Computed values

- SrAgVTe₃(010) slab [P2₁/m], d_slab = 6.3 Å: PBEsol density of states within about 0.2 eV of the Fermi level 0.430 states/eV per atom, spin polarisation near the Fermi level 40.30 %, largest spin moment on one atom 1.776 μB
- Sc6NiGa5 [Cmmm], (010) surface, 6.9 Å film: LDA density of states within about 0.2 eV of the Fermi level 0.945 states/eV per atom
- Hf₂NiC(001) slab [Cmcm], d_slab = 5.1 Å: r2SCAN density of states within about 0.2 eV of the Fermi level 0.702 states/eV per atom
- Zr₆Mn₇(10-11) slab [R-3m], d_slab = 12.5 Å: r2SCAN density of states within about 0.2 eV of the Fermi level 1.122 states/eV per atom